Simulation summary

Compound; System; Theory; Remark; Fermi level, counted upwards from the conduction band minimum, at which the ion takes two electrons and parts into a neutral O vacancy and a distant ion (charge +1) [eV]
F on O's site in amorphous In-Ga-Zn oxide (In:Ga:Zn = 3:1:2); at an O site originally bonded to Ga at 1.80 Å, In at 2.07 Å, In at 2.24 Å; HISS; "a learned potential made the glass; not checked against measurements; one site in one model"; 0.09
F on O's site in amorphous In-Zn oxide (In:Zn = 2:1); at an O site originally bonded to Zn at 1.96 Å, Zn at 2.04 Å, In at 2.13 Å, In at 2.20 Å; r2SCAN meta-GGA; "a learned potential made the glass; not checked against measurements; one site in one model"; 0.94
Cl on O's site in amorphous In-Ga oxide (In:Ga = 3:1); at an O site originally bonded to Ga at 1.84 Å, Ga at 1.88 Å, In at 2.18 Å; DD-PBE0; "a learned potential made the glass; not checked against measurements; one site in one model"; 0.35
F_O in amorphous In-Ga-Zn-O (In:Ga:Zn = 4:1:1); oxygen position formerly bound to one zinc (2.02 Å) and three indium atoms (2.16, 2.16, 2.39 Å); HISS; "a learned potential made the glass; not checked against measurements; one site in one model"; 0.56
single F-for-O substitution in an amorphous InGaZnO4 model obtained by cooling at 3 K ps⁻¹; O site originally coordinated by Ga (1.87 Å), Zn (2.06 Å) and In (2.12 Å); HISS; "a learned potential made the glass; not checked against measurements; one site in one model; includes a lasting rearrangement of the glass"; 0.25
fluorine incorporated in place of oxygen in an amorphous In-Zn-O network (In-to-Zn ratio of 1 to 2); at an O site with original Zn–O bonds of 2.02 and 2.04 Å and In–O bonds of 2.09 and 2.16 Å; HSE06 hybrid DFT; "a learned potential made the glass; not checked against measurements; one site in one model"; 0.72
fluorine incorporated in place of oxygen in an amorphous Ga-Zn-O network (Ga-to-Zn ratio of 2 to 1); on a threefold-coordinated O site with Ga neighbors at 1.85, 1.90 and 1.90 Å in the pristine host; HISS; "a learned potential made the glass; not checked against measurements; one site in one model"; -0.43
F on O's site in amorphous In-Ga-Zn oxide (In:Ga:Zn = 1:2:1); at an O site originally bonded to Zn at 1.87 Å, Zn at 1.91 Å, In at 1.99 Å; HSE06 hybrid DFT; "a learned potential made the glass; not checked against measurements; one site in one model"; 0.07